DFT results

TPSSh run on Rb3PTe4 (space group I-43m, no. 217) finished: calculated lowest direct band-gap energy E_dir = 1.442 eV
ωB97X run on NaLiMgTe2 (space group P3m1, no. 156) finished: calculated lowest direct band-gap energy E_dir = 7.085 eV
GW (G0W0@PBEsol) run on ZnSiN2 (space group R-3m, no. 166) finished: calculated lowest direct band-gap energy E_dir = 4.087 eV
PBEsol0 run on LiSeO3F (space group C2/m, no. 12) finished: calculated lowest direct band-gap energy E_dir = 6.635 eV